DFT results

Q: What does SevenNet-l3i5 (machine-learned potential) give for CdGeIn4O8 (R3m)?
A: The average volume per atom is 14.5 A^3/atom.

Q: What does MS-B86bl give for SrPb5Te6 (C2/m)?
A: The calculated direct gap E_g,dir is 1.131 eV.